Calculated properties

Within r²SCAN, Mg2 Na1 Nb3 Ru1 W1 (P4/nmm, #129) is found to have a ρ of 6.71 g/cm³, a cohesive energy of the solid of 4.85 eV atom⁻¹ and an electronic DOS g(EF) of 0.636 per eV per atom.